AgAu3Cd4Sb4 (space group P-43m) was studied in LDA (remark: doubtful), where its electronic density of states near the Fermi level (within about 0.4 eV) equals 0.345 states/eV per atom. Ba2SbVO6 (space group Pm) was studied in revPBE, where its electronic density of states near the Fermi level (within about 0.4 eV) equals 0.153 states/eV per atom, its spin polarisation in the vicinity of the Fermi level equals 66.77 % and its highest spin moment of any atom equals 0.674 Bohr magnetons. A substitutional tantalum impurity at the niobium site (next to 1 C and 5 N) in Nb3CN2 (space group I4/mmm) (dopant: Ta, 3.7%) was studied in PBEsol, where its electronic density of states near the Fermi level (within about 0.4 eV) equals 0.451 states/eV per atom. A substitutional tungsten impurity at the zirconium site (site 2 of 2) in HfZr3C4 (space group P4/mmm) (on 1 of 12 sublattice sites) was studied in PBEsol, where its electronic density of states near the Fermi level (within about 0.4 eV) equals 0.194 states/eV per atom.